Calculated properties

When the junction between GaN and In$_{x}$Al$_{1-x}$N (x = 0.375) on a (10$\bar{1}$0) ZnO substrate is calculated with HSE06 + SOC (remark: the electron barrier from the first layer into the second missed its lab check), the electron barrier from the first layer into the second is -0.338 eV.

We ran r²SCAN with HSE06 band edges on the Sn$_{\mathrm{Bi}}$ defect in AgBiCr$_{2}$O$_{8}$ (silver bismuth chromium oxide) [I$\bar{4}$] (in equilibrium with the phases into which the crystal would decompose) (remark: further charges may be stable; By its imaginary polar vibration the perfect crystal would distort at 0 K, and these numbers are for the undistorted form) and found that its formation energy with Fermi level at valence band top (charge +1) is 0.32 eV.

We ran r2SCAN on SrAu$_{2}$Al intermetallic [Pnma] and found that its field gradient Vzz (Au) is 28.3 ×10²¹ V/m² and its field gradient's asymmetry (Au) is 0.96.

We ran r2SCAN on Ag$_{5}$AuSn intermetallic [C2/c] and found that its field gradient Vzz (Au) is 13.1 ×10²¹ V/m², its field gradient's asymmetry (Au) is 0.74, its quadrupole coupling size (Au) is 173 MHz and its highest NQR line (Au) is 94.3 MHz.